F-43m GaSb containing 2.7×10²⁰ cm⁻³ of C_Sb defects (1.56% of Sb sites), periodically repeated neutral impurity, at the pure host's r2SCAN+rVV10 lattice constants, SOC not included / r2SCAN (remark: the same calculation in HSE06 missed its lab check) / computed change in the band gap (undoped host with as many holes in jellium): 0.000 eV / rise of the absorption edge (undoped host with as many holes in jellium): 0.308 eV / optical effective mass (undoped host with as many holes in jellium): 0.305 m_e / unscreened plasma energy (undoped host with as many holes in jellium): 1.12 eV